Within PBE, WIr₃ intermetallic (space group Pm-3m, No. 221) is found to have a bulk modulus B0 of 349 GPa.
the lanthanum titanium niobium oxide LaTiNbO₆ (space group C2, No. 5) was studied in PBE, where its mean atomic volume equals 13 Å³/atom.